First-principles data

* bct Sn in I4/mmm, (100) surface, 9.9 Å film: PBEsol surface energy per unit area 0.5 J/m^2; vs experiment: Sn (I41/amd): mean surface energy 0.685 J/m² (solid-vapour, at the melting point)